Computed values

Calculations on a Ga atom (bonded to 4 O; 3.50 Å from the defect) at an O vacancy holding one H (charge -1; as H on metal; the missing O was bonded to 2 In, 1 Ga and 1 Zn; nearest metals Zn at 1.9 Å, In at 2.0 Å, In at 2.5 Å, Ga at 2.6 Å and Zn at 3.2 Å) in amorphous In-Ga-Zn-O (In:Ga:Zn = 2:1:2) with LAK on r2SCAN geometries (remark: such values missed their lab check; a learned potential made the glass; metals trap two of the electrons, and in HSE06 such forms are almost never as stable as charge +1) yield a ⁷¹Ga quadrupolar coupling constant C_Q of 9.4 MHz. Calculations on a Ga atom (with a share of the trapped electrons; neighbours O at 1.87, 1.89 and 1.90 Å; nearest metal In at 2.57 Å; 3.64 Å from the defect) at interstitial H (charge -1; as a hydroxyl; nearest metals Ga at 2.3 Å, In at 2.7 Å, Ga at 2.9 Å, In at 2.9 Å and Ga at 2.9 Å) in amorphous In-Ga-Zn-O (In:Ga:Zn = 2:2:1) with r²SCAN (remark: such values missed their lab check; a learned potential made the glass; metals trap two of the electrons, and in HSE06 such forms are almost never as stable as charge +1) yield a ⁷¹Ga quadrupolar coupling constant C_Q of -21.1 MHz and an asymmetry parameter of the nuclear quadrupole interaction of 0.47.